Relaxed structures from a DFT study of N on Si's site near the interface of SiO2 on Si(001)

They can include metastable forms and reference structures, such as a clean host or a free molecule. Learned potentials proposed many of the starting structures, and made any amorphous part.

A periodic cell (H12NO172Si331, net moment 1 μB), relaxed in HSE06:
516
Lattice="12.1738 12.1738 0 -12.1738 12.1738 0 -0.3008 0.1299 29.8115" pbc="T T T"
O 0.935 8.382 0.008
O 0.934 20.498 0.047
Si 9.352 11.241 0.129
O 5.885 6.109 0.175
Si -2.773 11.237 0.151
O -8.346 13.506 0.226
O 6.018 18.242 0.156
O 3.844 13.566 0.259
Si 2.437 21.112 0.419
Si 2.44 8.873 0.501
O -1.745 10.048 0.511
Si -9.901 13.061 0.544
O -1.735 22.307 0.546
Si 2.299 13.085 0.579
Si 4.423 5.502 0.676
Si -4.674 6.625 0.716
Si -0.373 7.651 0.742
Si -5.023 10.559 0.656
Si 7.101 10.55 0.654
Si -6.866 14.043 0.695
Si 5.328 14.095 0.729
Si 4.517 17.728 0.656
Si -4.777 18.793 0.707
Si -0.482 19.851 0.671
Si -0.184 3.967 0.811
Si -0.255 16.073 0.765
Si -2.543 3.341 0.944
Si -2.604 15.447 0.919
O 9.797 12.533 0.97
O -2.247 12.443 1.077
Si -9.865 10.96 1.703
Si 2.363 10.961 1.715
Si 3.524 19.511 1.829
Si 1.142 2.399 1.949
Si -6.048 12.228 1.945
Si 3.224 7.062 1.998
Si -4.95 8.593 1.964
Si 7.076 8.571 1.967
Si -1.261 9.417 1.965
Si 6.128 12.249 1.955
Si 1.145 14.608 1.977
Si -3.772 17.137 2.039
Si -0.079 18.04 2.007
Si -1.304 21.595 1.974
Si -3.637 5.037 2.094
Si 0.291 5.888 2.112
Si -7.336 15.851 2.062
Si 4.878 15.923 2.09
Si -2.494 13.562 2.247
Si 9.666 13.586 2.216
N 1.91 6.131 2.905
Si -6.845 8.016 3.249
Si 0.517 10.46 3.167
Si -8.003 11.549 3.153
Si 4.191 11.56 3.181
Si 0.501 22.574 3.195
Si 2.938 3.102 3.304
Si 5.157 7.932 3.277
Si 8.957 9.092 3.344
Si 2.958 15.328 3.328
Si 1.769 18.815 3.268
Si -0.576 1.764 3.438
Si -1.729 5.603 3.417
Si -3.124 9.093 3.37
Si -4.363 12.862 3.45
Si 7.816 12.883 3.449
Si -5.537 16.449 3.411
Si 6.715 16.498 3.423
Si -1.944 17.744 3.394
Si -0.58 13.988 3.474
Si 2.297 5.08 4.348
Si 5.988 6.175 4.643
Si -7.421 9.806 4.64
Si -8.623 13.382 4.571
Si 3.558 13.405 4.577
Si 1.13 20.717 4.558
Si -1.285 3.668 4.684
Si -6.167 6.195 4.652
Si 1.09 8.75 4.699
Si 4.735 9.792 4.651
Si -3.728 10.968 4.691
Si 8.431 10.976 4.682
Si -0.048 12.137 4.742
Si -1.304 15.88 4.704
Si 2.375 17.099 4.731
Si -0.049 24.281 4.734
Si -2.48 7.349 4.784
Si -4.97 14.658 4.794
Si 7.214 14.678 4.795
Si -2.542 19.533 4.763
Si 0.57 4.412 5.903
Si 4.083 5.598 5.887
Si 2.935 9.231 6.041
Si -5.583 10.383 6.02
Si 6.585 10.375 6.016
Si -10.394 12.798 6.016
Si 1.784 12.809 6.028
Si -6.852 14.023 6.016
Si 5.34 14.028 6.026
Si 0.521 16.501 6.048
Si 4.211 17.719 6.043
Si -0.663 20.156 6.018
Si 2.93 21.341 5.981
Si -3.1 3.089 6.075
Si -4.355 6.751 6.061
Si -0.665 8.032 6.075
Si -1.914 11.578 6.062
Si 10.256 11.565 6.05
Si -3.114 15.262 6.082
Si -4.385 18.919 6.061
Si 1.166 2.538 7.28
Si -7.477 15.91 7.284
Si -3.739 4.916 7.41
Si -0.061 6.156 7.358
Si 3.55 7.37 7.352
Si -4.964 8.575 7.411
Si 7.199 8.57 7.408
Si -9.821 10.982 7.381
Si 2.359 11.028 7.43
Si -6.196 12.215 7.38
Si 5.984 12.211 7.378
Si -2.51 13.425 7.402
Si 9.672 13.42 7.389
Si 1.137 14.652 7.37
Si 4.778 15.867 7.385
Si -3.759 17.091 7.408
Si -0.083 18.325 7.389
Si 3.568 19.54 7.382
Si -1.3 21.94 7.417
Si -1.313 9.803 7.463
Si -0.658 1.912 8.683
Si 2.946 3.105 8.706
Si -1.89 5.54 8.727
Si 1.748 6.742 8.732
Si 5.374 7.947 8.749
Si -8.007 11.588 8.744
Si -4.362 12.833 8.73
Si 7.826 12.828 8.725
Si -0.684 14.051 8.743
Si 2.954 15.273 8.738
Si -5.633 16.481 8.694
Si -1.914 17.708 8.742
Si 1.746 18.917 8.742
Si -6.783 7.95 8.765
Si -3.149 9.173 8.793
Si 0.527 10.426 8.779
Si 4.181 11.616 8.771
Si 6.604 16.46 8.754
Si -3.137 21.328 8.767
Si 0.525 22.586 8.751
Si -0.071 0.098 10.074
Si -1.274 3.712 10.085
Si 2.366 4.915 10.092
Si -2.535 7.318 10.122
Si 1.12 8.562 10.084
Si -7.392 9.78 10.108
Si 4.778 9.779 10.102
Si -3.756 11.025 10.108
Si 8.433 11.012 10.088
Si -0.083 12.256 10.127
Si -8.622 13.445 10.067
Si 3.562 13.454 10.105
Si 7.232 14.646 10.106
Si -4.98 14.669 10.07
Si -1.287 15.884 10.1
Si 2.364 17.091 10.105
Si -6.202 18.281 10.111
Si 5.987 18.278 10.127
Si -2.544 19.49 10.127
Si 1.117 20.74 10.083
Si -3.109 3.117 11.448
Si -0.699 7.94 11.446
Si 2.944 9.152 11.432
Si 6.606 10.409 11.445
Si 10.264 11.656 11.424
Si -6.796 14.04 11.426
Si 5.394 14.043 11.448
Si -3.141 15.299 11.435
Si -0.701 20.114 11.444
Si 2.943 21.324 11.43
Si 0.565 4.289 11.455
Si 4.16 5.508 11.503
Si -4.356 6.686 11.496
Si -5.577 10.414 11.461
Si -1.927 11.648 11.454
Si -10.434 12.856 11.459
Si 1.742 12.858 11.484
Si 0.559 16.464 11.464
Si 4.165 17.681 11.51
Si -4.371 18.86 11.489
Si -9.849 10.979 12.744
Si -1.341 21.964 12.738
Si -0.038 6.112 12.793
Si 3.526 7.359 12.837
Si -4.989 8.559 12.77
Si 7.181 8.56 12.765
Si -1.347 9.782 12.753
Si 2.327 10.975 12.756
Si -6.192 12.246 12.815
Si 5.993 12.236 12.814
Si -2.518 13.496 12.802
Si 9.676 13.486 12.804
Si -7.378 15.827 12.835
Si 4.803 15.83 12.847
Si -0.041 18.291 12.796
Si 3.526 19.533 12.839
Si 1.181 2.498 12.876
Si -3.729 4.871 12.907
Si 1.178 14.676 12.889
Si -3.741 17.049 12.902
Si -6.803 7.987 14.145
Si 5.369 7.99 14.144
Si -3.188 9.209 14.099
Si 8.987 9.216 14.086
Si 0.496 10.333 14.075
Si -8.045 11.568 14.111
Si 4.138 11.567 14.115
Si 7.825 12.935 14.147
Si 0.498 22.506 14.069
Si -0.681 1.91 14.194
Si -1.818 5.515 14.172
Si 1.731 6.704 14.231
Si -4.359 12.938 14.15
Si -0.695 14.09 14.193
Si -1.828 17.695 14.166
Si 1.732 18.879 14.234
Si -9.131 15.197 14.275
Si 3.046 15.199 14.283
Si -5.607 16.408 14.267
Si 6.576 16.408 14.274
Si -2.458 7.411 15.409
Si -3.808 11.076 15.415
Si 8.367 11.076 15.414
Si -0.109 12.163 15.397
Si -2.462 19.594 15.404
Si -0.103 24.331 15.397
Si -6.202 6.176 15.476
Si 1.05 8.551 15.54
Si -7.406 9.794 15.519
Si 4.77 9.795 15.524
Si -6.203 18.351 15.472
Si 1.051 20.727 15.542
Si -1.251 3.715 15.624
Si 2.496 4.904 15.589
Si -8.592 13.281 15.613
Si 3.589 13.282 15.616
Si -1.259 15.898 15.62
Si 2.497 17.08 15.593
Si -5.039 14.576 15.741
Si 7.141 14.572 15.743
Si -4.232 6.603 16.628
Si -4.235 18.786 16.628
Si -5.739 10.929 16.749
Si -1.895 11.436 16.702
Si 10.28 11.437 16.7
Si -9.337 9.353 16.804
Si 2.832 9.358 16.798
Si 6.437 10.935 16.752
Si -10.403 12.273 16.788
Si 1.77 12.279 16.785
Si -3.288 3.566 16.875
Si 0.685 4.314 16.921
Si -0.925 8.46 16.863
Si -3.295 15.747 16.87
Si 0.677 16.496 16.915
Si -0.927 20.636 16.861
Si 4.302 5.583 16.997
Si -6.648 13.213 16.987
Si 5.527 13.219 17
Si 4.305 17.753 17.003
O -3.879 5.078 17.101
O -3.88 17.26 17.1
O -1.438 9.956 17.227
O -1.437 22.132 17.228
O -9.847 10.821 17.3
O 2.319 10.824 17.293
O 0.386 5.759 17.605
O 0.388 17.941 17.602
H -7.384 16.528 17.691
H 4.794 16.522 17.692
O -4.327 7.637 17.885
H -2.139 12.314 17.877
H 10.036 12.32 17.87
O -4.326 19.818 17.888
O 3.082 8.427 18.137
O -5.303 10.156 18.144
O 6.878 10.167 18.146
O 3.09 20.595 18.142
O 1.072 3.334 18.168
O -10.918 12.928 18.185
O 1.261 12.934 18.184
O 1.049 15.511 18.163
O -2.957 3.123 18.417
O -0.832 7.837 18.368
O -2.962 15.297 18.41
O -0.84 20.011 18.366
Si 4.151 7.306 18.639
Si 4.155 19.472 18.652
Si -0.474 6.344 18.835
Si -5.142 8.682 18.796
Si 7.028 8.691 18.795
Si -0.477 18.52 18.833
O 5.544 8.078 18.945
Si 1.586 2.075 19.035
O -1.816 5.477 19
O -6.625 8.067 18.962
Si 1.581 14.26 19.029
O -1.814 17.646 18.994
Si -7.569 13.475 19.207
Si 4.592 13.497 19.222
O -8.977 14.322 19.243
O 3.19 14.353 19.23
Si -2.512 4.151 19.596
Si -2.514 16.323 19.59
O -7.85 11.983 19.819
O 4.292 12.014 19.841
O 3.73 6.725 20.121
O 3.732 18.885 20.132
O 0.41 6.335 20.165
O -4.327 8.832 20.178
O 7.824 8.843 20.188
O -6.536 14.253 20.183
O 5.607 14.273 20.217
O 0.404 18.513 20.166
O 0.774 1.967 20.432
O 0.778 14.149 20.43
O -3.773 16.804 20.448
O -1.415 3.402 20.475
O -3.77 4.628 20.459
O -1.423 15.571 20.473
H -10.031 10.965 20.621
H 2.117 11.002 20.664
O -6.091 17.913 20.8
O 6.087 17.906 20.816
H 2.415 7.967 21.055
O -3.471 11.146 21.131
Si -8.705 11.368 21.08
Si 3.455 11.385 21.107
O -1.584 13.031 21.123
O -4.164 13.641 21.124
O 7.983 13.624 21.101
H 2.416 20.102 21.083
Si -0.642 2.192 21.176
O 8.717 11.139 21.168
O 10.578 13.048 21.153
Si -0.645 14.359 21.166
Si 4.707 6.356 21.383
Si 4.707 18.514 21.398
Si -4.905 4.911 21.546
Si -4.048 9.689 21.52
Si 8.117 9.686 21.536
Si -5.627 14.184 21.517
Si 6.536 14.183 21.537
Si -4.912 17.088 21.53
Si 0.544 6.97 21.639
O 1.713 8.076 21.701
O -7.955 10.101 21.748
O 4.218 10.097 21.717
Si -3.052 12.601 21.665
Si 9.104 12.612 21.677
Si 0.541 19.114 21.654
O 1.717 20.211 21.734
O -0.846 7.673 22.033
O -5.478 15.683 22.098
O 6.711 15.679 22.12
O -0.845 19.815 22.066
O -7.147 7.679 22.233
O 5.04 7.688 22.219
O -8.831 12.528 22.205
O 4.01 5.222 22.293
O -5.444 9.771 22.311
O 6.725 9.784 22.337
O 3.359 12.508 22.272
O 4.021 17.367 22.304
O -2.967 9.033 22.501
O -2.982 21.168 22.497
O 0.803 5.727 22.637
Si -6.928 9.231 22.625
Si 5.234 9.241 22.618
O -6.318 13.241 22.647
O 0.8 17.847 22.623
O -0.389 2.659 22.704
O 5.863 13.243 22.681
O -0.41 14.81 22.699
O -4.403 5.805 22.799
O -4.407 17.972 22.787
O -2.205 4.558 23.209
Si -1.774 8.237 23.209
Si -7.844 13.303 23.214
O -8.275 14.851 23.175
O -2.218 16.713 23.229
Si -1.792 20.386 23.223
O -3.091 12.669 23.282
O 9.029 12.724 23.291
Si 4.347 13.283 23.28
O 3.902 14.829 23.254
Si 3.879 4.228 23.563
Si 3.894 16.393 23.593
Si -1.154 3.512 23.846
Si -1.166 15.659 23.85
Si -3.207 5.639 23.874
Si -3.227 17.796 23.878
O -2.425 7.031 24.076
O -2.444 19.184 24.095
Si 1.094 5.33 24.163
O -0.874 9.134 24.218
O -7.129 9.399 24.231
O 4.987 9.404 24.219
Si 1.088 17.473 24.159
O -0.917 21.3 24.238
O 2.46 4.504 24.259
O 2.477 16.694 24.287
O -0.815 12.399 24.485
O 11.296 12.388 24.47
Si -2.276 13.071 24.607
Si 9.862 13.111 24.609
O -0.077 4.348 24.71
O -7.941 12.612 24.681
O 4.271 12.578 24.748
O -0.069 16.475 24.707
O -7.136 16.693 24.66
O 5.069 16.696 24.669
O -2.033 2.518 24.761
O -2.044 14.661 24.763
O 1.19 6.671 25.042
O 1.745 11.934 25.034
O -10.484 11.964 24.966
O 1.133 18.828 25.019
O 4.784 7.042 25.177
O 4.828 19.216 25.195
O -3.735 5.124 25.302
O -3.784 17.282 25.295
Si -6.715 8.492 25.512
Si 5.422 8.491 25.49
O 7.047 8.488 25.645
Si -11.957 12.121 25.613
Si 0.26 12.123 25.644
O -5.096 8.464 25.714
Si -0.978 9.351 25.829
Si 3.123 12.225 25.843
Si -9.095 12.255 25.758
Si -1.005 21.515 25.848
Si 4.926 5.593 25.865
O -3.054 12.562 25.906
O 9.085 12.636 25.92
Si 4.978 17.767 25.879
O -2.568 9.405 26.078
O -2.591 21.554 26.134
O -0.232 10.716 26.313
O -0.253 22.89 26.3
Si 1.127 7.351 26.502
Si 1.13 19.524 26.472
O 2.267 20.673 26.501
O 0.309 1.272 26.58
O -0.308 8.1 26.627
O 2.254 8.506 26.6
Si 8.061 9.265 26.647
O 0.356 13.452 26.606
O -0.299 20.279 26.64
Si -4.046 9.233 26.682
O -8.874 10.987 26.727
O -9.271 13.545 26.727
Si -4.383 5.057 26.772
O 3.661 5.194 26.765
O -5.86 5.705 26.766
O 7.468 10.766 26.807
O 2.947 13.535 26.786
Si -4.435 17.243 26.765
O 3.715 17.364 26.78
O -5.916 17.878 26.758
O -7.363 8.975 26.918
O 4.816 8.954 26.922
O -4.656 10.718 26.895
O 3.31 10.975 26.859
Si -3.836 12.075 27.212
Si 8.309 12.09 27.204
O -4.697 15.722 27.217
O 7.502 15.705 27.199
Si -8.867 9.467 27.267
Si 3.332 9.434 27.363
Si -10.622 14.063 27.461
Si 1.591 14.075 27.497
O 1.73 3.508 27.616
O 1.374 6.163 27.592
O 1.781 15.697 27.649
O 1.421 18.351 27.572
O -4.851 13.199 27.741
Si 2.462 4.96 27.811
O -3.414 5.848 27.809
O 7.35 13.213 27.834
Si 2.511 17.155 27.822
O -3.485 18.071 27.786
O -3.846 8.45 28.08
O -4.041 20.667 28.064
O -2.801 11.746 28.408
O 9.339 11.657 28.37
Si -4.865 14.664 28.414
Si 7.344 14.705 28.451
O -9.202 9.379 28.849
Si -3.49 19.339 28.826
Si -3.369 7.104 28.862
O -10.888 13.343 28.887
O 1.301 13.372 28.927
O 3.072 9.251 28.965
H -0.106 4.312 29.204
H -6.109 10.466 29.227
H 6.008 10.507 29.221
O -6.263 14.722 29.241
H -0.159 16.446 29.168
O 3.141 5.107 29.273
O 5.946 14.773 29.283
O 3.196 17.339 29.282
O -3.603 14.948 29.375
O 8.602 15.074 29.389
O -1.966 19.601 29.378
O -1.854 7.264 29.5
